Compound; System; Method; Remark; Result
bare W(110); "reaction [C4H9S]* + SiH(NMe2)3 → NMe2* + [C4H9S]SiH(NMe2)2 (SiH(NMe2)3 = tris(dimethylamino)silane) at a full inhibitor layer of butanethiol (bound by BuSH → C4H9S* + ½ H2; 6.1 per nm²), less one molecule per cell,, 1.48 nm² cell, gas at 10 Pa"; transition-state theory on r²SCAN+rVV10; "not checked against measurements; from a constrained structure, not a true saddle; the final products' energy is unknown; the reference layer relaxed to a lower form; with estimated vibrations"; "log10 of the net rate per site in s⁻¹, ignoring competing reactions (150 °C) -51.0; log10 of the net rate per site in s⁻¹, ignoring competing reactions (250 °C) -42.1; log10 of the net rate per site in s⁻¹, ignoring competing reactions (350 °C) -35.9"
amorphous SiO2 surface with an OH density of 4.1 nm⁻²; "reaction O-[C3H9Si]* + Si(OH)(OtBu)3 → O-Si(OtBu)3* + [C3H9Si]OH (Si(OH)(OtBu)3 = tris(tert-butoxy)(hydroxy)silane) at a full inhibitor layer of (dimethylamino)trimethylsilane (bound by SiMe3(NMe2) + H* → SiC3H9* + C2H7N; 2.8 per nm²), 1.45 nm² surface unit cell"; optB88-vdW//r²SCAN+rVV10; "not checked against measurements; from a constrained structure, not a true saddle; one patch of a glass that a learned potential made; the slab has a lower form"; "transition-state energy (relative to the separated reactants) 2.47 eV; activation barrier (from the adsorbed state) 3.51 eV"
Si(100)-(2×1), with one NH2 and one H on each dimer, and every NH2 on the same side of the row; MoCl5 adsorbed, 1.18 nm² cell, gas at 10 Pa; transition-state theory on rev-vdW-DF2//r²SCAN+rVV10; "not checked against measurements; includes a rearrangement of the surface; the adsorbed molecule has a nearly broken bond"; log10 of the equilibrium fractional coverage by the intact molecule, ignoring reactions (250 °C) 0.0
bare ruthenium(10-10); inhibitor layer of (dimethylamino)trimethylsilane (bound by SiMe3(NMe2) → SiC5H14N* + ½ H2), 0.92 nm² surface unit cell; rev-vdW-DF2//r²SCAN+rVV10; "r2SCAN+rVV10 missed its lab check on layers' densities and losses; its electronic state is in doubt"; reaction energy per added molecule (from 0 to 1.1 per nm²) -1.53 eV
hydroxylated (-111) surface of monoclinic ZrO2, with 4.5 bridging OH groups per nm²; "reaction [C4H10O3P]H* + Hf(NMe2)4 → [C4H10O3P]Hf(NMe2)3* + HNMe2 (Hf(NMe2)4 = tetrakis(dimethylamido)hafnium) at a full inhibitor layer of butylphosphonic acid (bound by BuPO3H2 + OH* → PC4H10O3* + H2O; 4.5 per nm²), less one molecule per cell,, in-plane cell area 1.33 nm², pressure of the gas 10 Pa"; transition-state theory on rev-vdW-DF2//r²SCAN+rVV10; "not checked against measurements; a chelated product may be lower; the reference layer relaxed to a lower form; the top may be a constrained point on the way into the layer; with estimated vibrations"; log10 of the reverse rate constant in s⁻¹ (250 °C) 2.9
4H-SiC(0001), with one OH on each top Si atom; tetrakis(tert-butoxo)hafnium adsorbed, 1.80 nm² cell, gas at 10 Pa; transition-state theory on rev-vdW-DF2//r²SCAN+rVV10; "not checked against measurements; on the hexagonally stacked one of this polytype's two terraces"; log10 of the equilibrium fractional coverage by the intact molecule, ignoring reactions (250 °C) -9.5
disordered RuO2 layer on Ru(0001), with 3.8 OH per nm² (a model of ruthenium's native oxide); reaction O-H* + HfCpCl3 → O-Hf(C5H5)Cl2* + HCl (HfCpCl3 = trichloro(cyclopentadienyl)hafnium), 1.57 nm² cell; r²SCAN+rVV10; "one patch of a glass that a learned potential made; other bonds change too"; length of the new Hf-O bond in the product 2.13 Å
model of the native oxide film on cobalt, wurtzite CoO(0001) with bridging OH at a surface density of 5.7 nm⁻²; "MoCl5 adsorbed on a full inhibitor layer of 3-hexyne (bound by hexyne + H* → C6H11*; 2.8 per nm²), 1.40 nm² surface unit cell"; transition-state theory on r²SCAN+rVV10; "not checked against measurements; the adsorbed precursor is ionized, so this holds only at about one per cell; with estimated vibrations"; "Arrhenius activation energy of molecular desorption (400 °C) 0.99 eV; log10 of the prefactor of molecular desorption in s⁻¹ (400 °C) 16.5; log10 of the rate constant of molecular desorption in s⁻¹ (250 °C) 6.9; log10 of the rate constant of molecular desorption in s⁻¹ (400 °C) 9.1; log10 of the rate constant of molecular desorption in s⁻¹ (550 °C) 10.4"
amorphous HfO2 surface with an OH density of 6.7 nm⁻²; "reaction [C3H7O]* + Hf(NMe2)4 → NMe2* + [C3H7O]Hf(NMe2)3 (Hf(NMe2)4 = tetrakis(dimethylamido)hafnium) at a full inhibitor layer of isopropanol (bound by iPrOH + OH* → C3H7O* + H2O; 5.0 per nm²), less one molecule per cell,, in-plane cell area 1.19 nm², pressure of the gas 10 Pa"; transition-state theory on ωB97M-V//r²SCAN+rVV10; "not checked against measurements; an unconfirmed saddle; one patch of a glass that a learned potential made; with estimated vibrations"; "log10 of the net rate per site in s⁻¹, ignoring competing reactions (150 °C) -32.4; log10 of the net rate per site in s⁻¹, ignoring competing reactions (250 °C) -27.7; log10 of the net rate per site in s⁻¹, ignoring competing reactions (350 °C) -24.5"
TiN (100), bare; "tricarbonyl(trimethylenemethane)ruthenium adsorbed on a full inhibitor layer of 2,2,6,6-tetramethyl-3,5-heptanedione (enol) (bound by Hthd → C11H19O2* + ½ H2; 1.7 per nm²), 1.78 nm² surface unit cell"; rev-vdW-DF2//r²SCAN+rVV10; not checked against measurements; molecular adsorption energy (negative if bound) -0.37 eV
a-MoO3 with 4.1 OH/nm² (Mo native oxide model); "MoCl5 adsorbed on a full inhibitor layer of bis(dimethylamino)dimethylsilane (bound by SiMe2(NMe2)2 + H* → SiC4H12N* + C2H7N; 2.0 per nm²), less one molecule per cell,, 1.46 nm² surface unit cell"; transition-state theory on optB88-vdW//r²SCAN+rVV10; "not checked against measurements; it binds more strongly between the inhibitors; one patch of a glass that a learned potential made; rates may be too high at low temperature; with estimated vibrations"; "Arrhenius activation energy of molecular desorption (400 °C) 1.45 eV; log10 of the rate constant of molecular desorption in s⁻¹ (250 °C) 3.3; log10 of the rate constant of molecular desorption in s⁻¹ (400 °C) 6.4; log10 of the rate constant of molecular desorption in s⁻¹ (550 °C) 8.4"
bare NiSi(010), in the setting Pnma, whose b is the shortest axis; MoO2Cl2 adsorbed, 1.13 nm² cell; transition-state theory on r²SCAN+rVV10; "not checked against measurements; a structure isn't fully relaxed; includes a rearrangement of the surface; the adsorbed molecule has a nearly broken bond; the slab has a lower form"; "Arrhenius activation energy of molecular desorption (250 °C) 3.88 eV; log10 of the prefactor of molecular desorption in s⁻¹ (250 °C) 17.8; log10 of the rate constant of molecular desorption in s⁻¹ (150 °C) -28.5; log10 of the rate constant of molecular desorption in s⁻¹ (250 °C) -19.6; log10 of the rate constant of molecular desorption in s⁻¹ (350 °C) -13.6; log10 of the rate constant of molecular desorption in s⁻¹ (450 °C) -9.3"
amorphous WO3 with 4.1 OH per nm² (a model of tungsten's native oxide), carrying the product of Mo(C6H6)2 → Mo(C6H6)* + C6H6; H2 adsorbed, in-plane cell area 1.46 nm², pressure of the gas 10 Pa; transition-state theory on optB88-vdW//r²SCAN+rVV10; "not checked against measurements; one patch of a glass that a learned potential made; the precursor's own reaction is doubtful"; log10 of the equilibrium fractional coverage by the intact molecule, ignoring reactions (250 °C) -7.6
bare Cu(111); "reaction Hf(OiPr)4 → Hf(OiPr)3* + OiPr* (Hf(OiPr)4 = tetraisopropoxohafnium) at a full inhibitor layer of acetic acid (bound by AcOH → C2H3O2* + ½ H2; 6.7 per nm²), 1.48 nm² cell, gas at 10 Pa"; transition-state theory on rev-vdW-DF2//r²SCAN+rVV10; "not checked against measurements; a higher saddle may lie on the way; a product has no bond to the surface, and might desorb; a surface atom is drawn up, over an unknown barrier; from a constrained structure, not a true saddle; the inhibitors move aside, over an unknown barrier; the product can fall back, so it assumes a further step that takes 1 s; with estimated vibrations"; "log10 of the net rate per site in s⁻¹, ignoring competing reactions (150 °C) -26.4; log10 of the net rate per site in s⁻¹, ignoring competing reactions (250 °C) -22.3; log10 of the net rate per site in s⁻¹, ignoring competing reactions (350 °C) -20.7"
a-Si3N4 surface bearing 4.3 NH2 groups and 4.3 NH groups per nm²; reaction N-H* + Cu(hfac)2 → N-Cu(hfac)* + Hhfac (Cu(hfac)2 = bis(hexafluoroacetylacetonato)copper), in-plane cell area 2.33 nm², pressure of the gas 10 Pa; transition-state theory on rev-vdW-DF2//r²SCAN+rVV10; "this method missed its lab check on sticking probabilities; a lower, reacted state exists; an unconfirmed saddle; its edge-sharing tetrahedra may be unusually reactive; one patch of a glass that a learned potential made; the saddle may be that of another motion; the slab has a lower form; with estimated vibrations"; "Arrhenius activation energy of the reaction from the adsorbed state (250 °C) 1.10 eV; log10 of the rate constant of the reaction from the adsorbed state in s⁻¹ (250 °C) 2.2; log10 of the reverse rate constant in s⁻¹ (250 °C) 9.1; log10 of the reaction probability per collision (250 °C) -4.8"
bare platinum(111); "reaction [C4H10O3P]* + Ru(tmm)(CO)3 → [C4H10O3P]Ru(tmm)(CO)2* + CO (Ru(tmm)(CO)3 = tricarbonyl(trimethylenemethane)ruthenium) at a full inhibitor layer of butylphosphonic acid (bound by BuPO3H2 → PC4H10O3* + ½ H2; 4.8 per nm²), 1.67 nm² surface unit cell"; r²SCAN+rVV10; an unconfirmed saddle; "Bader charge of the reacting O atom at the transition state -1.52 e; Bader charge of the reacting Ru atom at the transition state 0.91 e; Bader charge of the reacting C atom at the transition state 1.15 e"
bare cobalt(0001); "reaction Ru(tmm)(CO)3 → C7H5O3Ru* + H* (by C-H scission; Ru(tmm)(CO)3 = tricarbonyl(trimethylenemethane)ruthenium) at a full inhibitor layer of butanal (bound by butanal → C4H7O* + ½ H2; 6.1 per nm²), less one molecule per cell,, in-plane cell area 1.47 nm², pressure of the gas 10 Pa"; transition-state theory on rev-vdW-DF2//r²SCAN+rVV10; "not checked against measurements; an unconfirmed saddle; the inhibitors move aside, over an unknown barrier; the reference layer relaxed to a lower form; the top may be a constrained point on the way into the layer; with estimated vibrations"; "Arrhenius activation energy of the reaction from the adsorbed state (250 °C) 1.84 eV; log10 of the rate constant of the reaction from the adsorbed state in s⁻¹ (250 °C) -5.5; log10 of the reverse rate constant in s⁻¹ (250 °C) 8.7; log10 of the reaction probability per collision (250 °C) -21.0"
bare CoSi2(111) slab with a Si-Co-Si top trilayer; "MoCl5 adsorbed on a full inhibitor layer of (dimethylamino)trimethylsilane (bound by SiMe3(NMe2) → SiC5H14N* + H*; 2.7 per nm²), less one molecule per cell,, 1.10 nm² surface unit cell"; optB88-vdW//r²SCAN+rVV10; "not checked against measurements; the adsorbed precursor is ionized, so this holds only at about one per cell"; molecular adsorption energy (negative if bound) -1.56 eV
hydroxylated hexagonal La2O3(0001) slab with a surface OH concentration of 10.0 nm⁻²; "tetrakis(dimethylamido)hafnium adsorbed on a full inhibitor layer of aniline (bound by aniline + OH* → C6H6N* + H2O; 3.3 per nm²), 1.20 nm² surface unit cell"; r²SCAN+rVV10; "the slab has a lower form; the surface has many forms, and lower ones may exist"; "shortest distance from the molecule's Hf to an inhibitor's H 3.10 Å; height of the precursor's Hf above the undisturbed layer's top heavy atom 2.2 Å; net Bader charge of the adsorbed molecule 0.01 e"
amorphous Si2N2O slab bearing NH2 (1.7 nm⁻²), OH (3.4 nm⁻²) and NH (3.4 nm⁻²); reaction N-H* + Hf(MeCp)2Me(OMe) → N-Hf(MeCp)2Me* + MeOH (Hf(MeCp)2Me(OMe) = methoxo(methyl)bis(methylcyclopentadienyl)hafnium), 1.18 nm² surface unit cell; rev-vdW-DF2//r²SCAN+rVV10; "not checked against measurements; its edge-sharing tetrahedra may be unusually reactive; one patch of a glass that a learned potential made; the slab has a lower form"; "reaction energy (from the separated reactants to the adsorbed products) -0.34 eV; reaction energy (from the separated reactants to the separated products) 0.36 eV; desorption energy of the gaseous product 0.69 eV"
amorphous TiO2 surface with an OH density of 4.1 nm⁻²; "reaction O-[C3H9Si]* + TiCl4 → O-TiCl3* + [C3H9Si]Cl at a full inhibitor layer of (dimethylamino)trimethylsilane (bound by SiMe3(NMe2) + H* → SiC3H9* + C2H7N; 3.4 per nm²), less one molecule per cell,, in-plane cell area 1.46 nm², pressure of the gas 10 Pa"; transition-state theory on rev-vdW-DF2//r²SCAN+rVV10; "not checked against measurements; one patch of a glass that a learned potential made; with estimated vibrations"; log10 of the rate constant of the reaction from the adsorbed state in s⁻¹ (250 °C) 1.0
Mo(110), with half a layer of O in threefold hollows (2×1); "reaction Hf(NMe2)4 → HfC6H18N3* + C2H6N* (Hf(NMe2)4 = tetrakis(dimethylamido)hafnium) at a full inhibitor layer of aniline (bound by aniline → C6H6N* + ½ H2; 3.9 per nm²), less one molecule per cell,, 1.82 nm² cell"; r²SCAN+rVV10; "not checked against measurements; from a constrained structure, not a true saddle; the inhibitors move aside, over an unknown barrier; the top may be a constrained point on the way into the layer"; transition-state energy (relative to the separated reactants) 0.74 eV
hydroxylated w-ZnO(0001) with 5.6 bridging OH nm⁻²; bis(ethylcyclopentadienyl)ruthenium adsorbed, 1.08 nm² surface unit cell; r²SCAN+rVV10; "not checked against measurements; the polar slab has an unscreened field"; molecular adsorption energy (negative if bound) -1.16 eV